crystal, space group, system, functional, result
orthorhombic Ga₂Al₃Sb₃As₂, Imm2, -, PET-OMat-S (machine-learned potential), formation energy -0.2 eV per atom
tetragonal Ba₂MgS₂Br₂, I4/mmm, -, PBEsol, elastic constant C13 21.33 GPa; elastic constant C33 68.83 GPa; elastic constant C44 10.91 GPa; Poisson's ratio (Hill average) 0.295; longitudinal speed of sound in a polycrystal 3.859 km/s; transverse speed of sound in a polycrystal 2.080 km/s
monoclinic HfZrSe₂Te₂, Cm, biaxially strained by -1.5% in the (100) plane, rVV10, lowest optical phonon at the zone centre (negative if imaginary) 50.56 cm⁻¹
cubic Ru₄HfSi₃, Im3̄m, -, PBEsol, transverse speed of sound in a polycrystal 3.364 km/s; elastic Debye temperature 472.4 K
orthorhombic Ir₂AuZn₄, Cmmm, -, r2SCAN, formation energy -0.3 eV per atom
tetragonal CaAlYZn, P4mm, -, HSE06, density of states within about 0.2 eV of the Fermi level 0.459 states/eV per atom; mean Fermi velocity 5.258 10⁵ m/s
monoclinic Ca₂AlIn₃O₈, Pm, -, HSE06, bulk modulus 128 GPa
orthorhombic Ba₃La, Pmm2, using the Ba₃Sr cell parameters, PBEsol, "density of states within about 0.2 eV of the Fermi level 1.961 states/eV per atom; Drude plasma energy (mean over directions) 2.136 eV; resistivity times mean free path, ρλ (mean over directions) 26.15 10⁻¹⁶ Ω m²"